DFT results

## BST50 in Amm2
PBEsol results
ΔHf: -3.24 eV/atom

## titania in P3₂21, under biaxial strain of +0.8% in the (0001) plane
GFN1-xTB (tight binding) results
E_strained − E_unstrained: 0.399 meV atom⁻¹
average in-plane normal stress (+ tensile, − compressive): 0.474 GPa

## yttrium scandium aluminum nitride YSc₂AlN₄ in P1, P1 site ordering, fraction of unlike pairs = 58%
PBEsol results
ΔHf: -1.68 eV/atom

## Nb4AlC3 in P63/mmc, -2.25% biaxial strain in the (11-20) plane
r2SCAN results
theoretical electronic band gap: 0.00 eV
expt.: unstrained Nb4AlC3 (Ti4AlN3 type, P63/mmc): band gap 0 eV (metallic, no gap)

## InAlAs2 in Pmn21
revTPSS results
mean atomic volume: 25.5 Å³ per atom

## La-Co-Sn compound La₄Co₂Sn₅ in C2/m
PBE results
total magnetic moment per atom: 0.00 Bohr magnetons per atom

## BrClF₂Pb₂ in P4mm
PET-MAD-S 1.6 (machine-learned potential) results
ΔHf: -2.00 eV/atom

## Cu in Fm-3m
TPSS results
DOS near EF (about ±0.4 eV): 0.317 states/eV per atom

## ordered Ge₀.₇₅Si₀.₂₅ in R3m, under biaxial strain of -3% in the (101̄0) plane
PBE results
E_strained − E_unstrained: 21.04 meV atom⁻¹
average in-plane normal stress (+ tensile, − compressive): -5.122 GPa

## MgLu4Pd2Zn in R-3m
PBE results
a: 4.957 angstrom
unit-cell edge length c: 24.35 angstrom
ρ: 9.637 g/cc
⟨dNN⟩: 2.976 angstrom
shortest Mg nearest-neighbour distance: 3.075 angstrom
maximum first-shell bond length around magnesium: 3.426 angstrom

## palladium ruthenium silicide PdRuSi₂ in Pmc2₁
SevenNet-l3i5 (machine-learned potential) results
lowest zone-centre optic mode frequency (negative when imaginary): 76.63 cm⁻¹

## AlB2N2P in P3m1
MACE-MPA-0 (machine-learned potential) results
mean atomic volume: 9.4 Å³ per atom

## zinc-blende cadmium sulphide in F4̄3m
PBE+D3(BJ) results
a: 5.843 angstrom
ρ: 4.811 g/cc
⟨dNN⟩: 2.530 angstrom
shortest interatomic distance involving Cd: 2.530 angstrom
expt.: a = 5.811 Å (cubic, powder), density 4.82 g/cm³ (cubic)

## ClPSc₂ in Fmmm
PBEsol results
mean atomic volume: 19.3 Å³ per atom

## C₂FV₃ in P4̄m2
PET-OMat-S (machine-learned potential) results
lowest zone-centre optic mode frequency (negative when imaginary): 108.1 cm⁻¹

## Co₆Ge₃Si₃Zr in P6̄m2, under biaxial strain of +2.4% in the (0001) plane
LDA results
remark: doubtful: the average over energy may be far from the value at the Fermi level itself, and can even change the other way
DOS near EF (about ±0.4 eV): 0.713 states/eV per atom